Sc2AgF8 (C2/m) / DFT (r2SCAN) / mean bond length between the Sc site and its 8 nearest neighbours 2.157 angstrom